{"compound": "rhombohedral AgScSSe", "space_group": "R3m", "method": "LAK", "remark": "doubtful: it includes the strain energy of another functional's geometry", "ΔHf [eV per atom]": -1.37}
{"compound": "ScTi2B4", "space_group": "Immm", "method": "BEEF-vdW", "atomic volume [Å3/atom]": 10.3}
{"compound": "tetragonal B7N4P3", "space_group": "I-4m2", "system": "at 4.5 GPa", "method": "GFN1-xTB (tight binding)", "atomic volume [Å3/atom]": 8.1}
{"compound": "tetragonal Co4CuFeSc2C2", "space_group": "I4/mmm", "method": "DFT (r2SCAN)", "remark": "doubtful: the cells may be in different spin or electronic states, so their differences needn't come from the stated change", "electronic density of states near the Fermi level (within about 0.4 eV) [states/eV per atom]": 0.577, "maximum phonon frequency at Γ (simulation cell) [cm-1]": 706.0}
{"compound": "triclinic Bi3In4SbS4", "space_group": "P1", "method": "HSE06+D3(BJ)", "remark": "doubtful: it relaxed to a cell whose proportions differ from the given one's by over 8%", "computed band gap [eV]": 1.00}
{"compound": "hexagonal NiCuTa", "space_group": "P6_3/mmc", "method": "DFT-PBEsol", "remark": "doubtful: the cell is unstable against strain in DFT", "elastic stiffness constant C11 [GPa]": 251.7, "elastic stiffness constant C12 [GPa]": 277.3, "elastic stiffness constant C13 [GPa]": 131.9, "elastic stiffness constant C33 [GPa]": 368.0, "elastic stiffness constant C44 [GPa]": 54.99}
{"compound": "tetragonal RbCl2F", "space_group": "P4/mmm", "system": "+0.5% uniaxial strain along [100]", "method": "BEEF-vdW", "strain energy per atom [meV per atom]": 0.015, "uniaxial stress σ (positive in tension) [GPa]": 0.122}
{"compound": "TaAuCu", "space_group": "P-6m2", "method": "hybrid DFT (HSE06)", "electronic density of states near the Fermi level (within about 0.2 eV) [states/eV per atom]": 0.229, "Fermi-surface average of vF [10⁵ m/s]": 7.143, "Hill shear modulus [GPa]": 79.03, "Young's modulus (Voigt–Reuss–Hill average) [GPa]": 208.7, "elastic stiffness constant C11 [GPa]": 326.7, "elastic stiffness constant C12 [GPa]": 134.1}
{"compound": "trigonal MgPb2I6", "space_group": "P-31m", "method": "evGW0@r2SCAN", "computed band gap [eV]": 3.87}
{"compound": "rhombohedral SnCaTe2", "space_group": "R-3m", "method": "evGW0@r2SCAN", "computed smallest direct gap [eV]": 1.621}
{"compound": "tetragonal TaSe4", "space_group": "P4/mcc", "method": "DFT (LDA)", "computed band gap [eV]": 0.00}
{"compound": "rhombohedral ordered In0.2Ga0.4Al0.4N", "space_group": "R3m", "method": "DFT-PBEsol", "ΔHf [eV per atom]": -0.75}